First-principles data

Formula, Case, Functional, Remark, Thermodynamic transition level ε(0/-1) relative to the valence band maximum of amorphous ZrO2 [eV]
O-deficient site (V_O) with added H close to the a-ZrO2/a-Al2O3 interface, at a depth of 0.1 Å in amorphous Al2O3 from interface 1, HSE06, one site in one model; the glass itself may hold the carrier; this method missed its lab check, 4.65